Simulation summary

Ni3B2 (Immm, no. 71) by HSE06 -> calculated band-gap energy 0.0 eV